## In4GeS4 (Pa-3, #205)
HSE06 results
computed band gap: 2.01 eV

## Ti4N5 (I4/m, #87)
r²SCAN results
r²SCAN adsorption energy difference ΔE_Cl − ΔE_OH: -0.466 eV

## Mn2Ga2Sn (20-1) (C2/m, #12)
r²SCAN results
remark: perhaps lowered by a distortion
E_surf: 0.77 J m-2

## MnCo6Al5 (131) (Cmmm, #65)
r²SCAN results
E_surf: 2.49 J m-2

## Ti16GaSi31 (C2, #5)
r²SCAN results
bulk modulus B0: 148 GPa

## NaCa23Sn4O32 (Cmmm, #65)
r2SCANh results
average volume per atom: 14.3 Å3/atom

## K2GeSe3 (P-1, #2)
HSE06 results
computed band gap: 2.67 eV

## RbAg2SbS4 (P3221, #154)
HSE06 results
computed band gap: 1.73 eV